[vdW-DF2] Si2H6 on p(2×2)-O/Ir(111), 0.25 ML O in fcc hollows, coverage 0.98 per nm², reacted: split into SiOH (with O from the surface, on Ir), 4 × H (on Ir) and SiH (on Ir and O), 4 Si-H and 1 Si-Si bonds opened: shortest bond from adsorbate H to surface Ir = 1.60 Å